r2SCAN predicts that tetragonal DyBi2O4I in P4/mmm, No. 123 has a shortest Bi–O distance of 2.24 Å, a shortest Dy–O distance of 2.39 Å and a shortest Bi–I distance of 3.65 Å. r2SCAN+rVV10 gives triclinic C11H15NO in P-1, No. 2 a shortest H–N distance of 1.02 Å, a shortest C–H distance of 1.08 Å, a shortest C–O distance of 1.24 Å and a NN C–C separation of 1.39 Å. r2SCAN+U gives monoclinic CaV4O8 in C2/m, No. 12 a shortest V–O distance of 1.88 Å and a shortest Ca–O distance of 2.38 Å. r2SCAN predicts that monoclinic BaCm2Si2S8 in Cc, No. 9 has a shortest Si–S distance of 2.10 Å, a Cm–S nearest-neighbor distance of 2.76 Å and a shortest Ba–S distance of 3.06 Å. r2SCAN gives monoclinic Sr3PoO6 in P21/c, No. 14 a shortest Po–O distance of 2.04 Å and a shortest Sr–O distance of 2.42 Å. r2SCAN+U predicts that triclinic Li2CaPuCl8 in P-1, No. 2 has a shortest Li–Cl distance of 2.33 Å, a shortest Pu–Cl distance of 2.57 Å and a shortest Ca–Cl distance of 2.68 Å. r2SCAN predicts that cubic LuIn3 in Pm-3m, No. 221 has a shortest Lu–In distance of 3.22 Å. r2SCAN gives cubic ScWCr4 in F-43m, No. 216 a NN Cr–Cr separation of 2.43 Å, a shortest Sc–Cr distance of 2.85 Å and a shortest W–Cr distance of 2.85 Å. r2SCAN gives orthorhombic Sc2ZrO in Cmmm, No. 65 a shortest Sc–O distance of 2.17 Å and a shortest Zr–O distance of 2.42 Å. r2SCAN gives orthorhombic GdAuAs2 in Pnma, No. 62 a NN As–As separation of 2.57 Å, a shortest Au–As distance of 2.72 Å and a shortest Gd–As distance of 2.94 Å. r2SCAN+U predicts that K3LiV2Cl9 in C2/m has a shortest V–Cl distance of 2.38 Å, a shortest Li–Cl distance of 2.52 Å and a shortest K–Cl distance of 3.40 Å. r2SCAN predicts that monoclinic NaAcH2F6 in C2/c, No. 15 has a shortest H–F distance of 1.08 Å, a shortest Na–F distance of 2.23 Å and a shortest Ac–F distance of 2.52 Å.